With DFT-HSE06, we obtain for a (110) slab of tetragonal ordered Mg0.25Hg0.5Cd0.25Se (I-42m) (MgCdSe2-terminated, with Hg2Se2 beneath, from the bulk band edges) an electron affinity of 4.88 eV.
With DFT-HSE06, we obtain for a (111) slab of double perovskite barium manganese tungstate (Fm-3m) (terminated by half a plane of Mn, with BaO3 beneath, from the bulk band edges) an electron affinity of 0.82 eV.
With r²SCAN+U, we obtain for the (20-1) surface of Ba3Zr2MoO9 (C2/m) (ending in Ba3O3 over Zr2MoO6, from the bulk band edges) an electron affinity of 1.52 eV.
With r²SCAN+rVV10, we obtain for the (10-4) surface of Ba2GeTe2Se2 (P21/m) (ending in Ba0.5Te0.5 (out of Ba2GeTe2Se2) over half a plane of Ba2GeTe2Se2, Ba1.5GeTe1.5Se2 (out of Ba2GeTe2Se2) and Ba2GeTe2Se2, from the bulk band edges) an electron affinity of 2.44 eV.
Calculations on the (110) surface of GaAl3Sb4 (P-43m) (ending in GaAlSb2 over Al2Sb2, from the bulk band edges) with DFT-HSE06 yield an electron affinity of 4.01 eV.
Calculations on a (110) slab of alpha-hafnium tungstate (terminated by O (out of Hf2W2O5), with O, W, O, O, 2 O, O, Hf2W2O4 (out of Hf2W2O5) and O beneath, from the bulk band edges) with DFT-HSE06 yield an electron affinity of 4.54 eV.
Calculations on a (110) slab of tetragonal ZnBa3ON2 (P4/mmm) (ZnBa3ON2-terminated, with ZnBa3ON2 beneath, from the bulk band edges) with DFT-HSE06 yield an electron affinity of 1.76 eV.
With DFT-HSE06, we obtain for a (111) slab of tetragonal neodymium oxyhydride (P4/nmm) (Nd-terminated, with Nd2H4O4 beneath, from the bulk band edges) (remark: 4f levels left out) an electron affinity of 1.45 eV.
With DFT-r2SCAN, we obtain for the (001) surface of KNbF6 (P42/mcm) (ending in half a plane of K over 2 F, from the bulk band edges) an electron affinity of 2.77 eV.
Calculations on a (001) slab of monoclinic TaBa2Li3N4 (C2/c) (Li-terminated, with BaN beneath, from the bulk band edges) with DFT-r2SCAN yield an electron affinity of 0.20 eV.
With DFT-HSE06, we obtain for a (001) slab of orthorhombic ThCrS3 (Pnma) (S-terminated, with 2 Cr beneath, from the bulk band edges) an electron affinity of 2.71 eV.
With r²SCAN+U, we obtain for the (10-2) surface of Cs6Cr2O7 (P21/c) (ending in CsO over Cs, from the bulk band edges) (remark: The ionisation energy lies outside the usual range, so it may be wrong) an electron affinity of -0.71 eV.
Calculations on the (110) surface of C8H16Mn3N6O16 (P-1) (ending in half a plane of H over half a plane of H and OH, from the bulk band edges) with DFT-HSE06 yield an electron affinity of 2.10 eV.
With DFT-HSE06, we obtain for a (101) slab of tetragonal tricalcium aluminate (I4/mmm) (AlO-terminated, with O beneath, from the bulk band edges) an electron affinity of 1.23 eV.
Calculations on the (101) surface of MgCdTe2 (Pm) (ending in MgTe (out of MgCdTe2) over MgCdTe2, from the bulk band edges) with r²SCAN+rVV10 yield an electron affinity of 3.31 eV.
With r²SCAN+rVV10, we obtain for a (110) slab of cubic ordered InAs0.25P0.75 (P-43m) (In2AsP-terminated, with In2P2 beneath, from the bulk band edges) an electron affinity of 4.52 eV.
Calculations on a (01-120) slab of rhombohedral Ga4CdP4S (R3m) (S-terminated, with CdGa4P4 beneath, from the bulk band edges) with DFT-r2SCAN yield an electron affinity of 3.73 eV.
With DFT-HSE06, we obtain for a (110) slab of cubic SnPb7Te8 (Fm-3m) (terminated by half a plane of Pb4Te4, with Pb3SnTe4 beneath, from the bulk band edges) an electron affinity of 3.68 eV.
With r²SCAN+rVV10, we obtain for the (100) surface of NbCl4 (C2/m) (ending in Cl over Cl and 2 Cl, from the bulk band edges) an electron affinity of 5.37 eV.
With DFT-HSE06, we obtain for the (011) surface of AlNbO4 (P2/c) (ending in O over Al, from the bulk band edges) an electron affinity of 3.17 eV.
With DFT-HSE06, we obtain for a (011) slab of orthorhombic ScMgYSe4 (Imma) (terminated by half a plane of Y, with Mg beneath, from the bulk band edges) an electron affinity of 3.31 eV.
With DFT-HSE06, we obtain for the (013) surface of Rb2CuBr3 (Pnma) (ending in Cu over Rb, from the bulk band edges) an electron affinity of 1.46 eV.
Calculations on a (131) slab of monoclinic ZnCd5O6 (C2/m) (ZnCd5O6-terminated, with ZnCd5O6 beneath, from the bulk band edges) with DFT-HSE06 yield an electron affinity of 4.43 eV.
Calculations on a (010) slab of orthorhombic Mg2SrO3 (Immm) (Mg2SrO3-terminated, with Mg2SrO3 beneath, from the bulk band edges) with DFT-r2SCAN yield an electron affinity of 0.88 eV.
With DFT-r2SCAN, we obtain for a (112) slab of tetragonal strontium disulfide (I4/mcm) (terminated by half a plane of Sr2S2, with S beneath, from the bulk band edges) an electron affinity of 2.16 eV.
Calculations on a (01-12) slab of rhombohedral Al3Ba3P5 (R-3c) (Al-terminated, with P and Ba beneath, from the bulk band edges) with r²SCAN+rVV10 yield an electron affinity of 2.46 eV.
With DFT-r2SCAN, we obtain for a (103) slab of tetragonal BiOSe (I4/mmm) (OSe-terminated, with 2 Bi beneath, from the bulk band edges) an electron affinity of 4.33 eV.
With DFT-HSE06, we obtain for a (010) slab of beta-zinc oxalate (terminated by 2 O, with C beneath, from the bulk band edges) an electron affinity of 3.88 eV.
Calculations on a (001) slab of monoclinic Ag2SiTe3 (P21/c) (Ag-terminated, with Te beneath, from the bulk band edges) with r²SCAN+rVV10 yield an electron affinity of 4.13 eV.
With DFT-HSE06, we obtain for a (011) slab of monoclinic Ir3Si5 (P21/c) (Si-terminated, with half a plane of Si, half a plane of Ir4Si2, Ir, half a plane of Si, Si, Si and IrSi beneath, from the bulk band edges) an electron affinity of 3.73 eV.
Calculations on a (01-12) slab of rhombohedral RuGaF6 (R-3) (F-terminated, with 2 F beneath, from the bulk band edges) with DFT-HSE06 yield an electron affinity of 6.51 eV.
Calculations on a (010) slab of triclinic TeSO5 (P-1) (terminated by half a plane of O, with half a plane of O, half a plane of O and O beneath, from the bulk band edges) with DFT-HSE06 yield an electron affinity of 4.32 eV.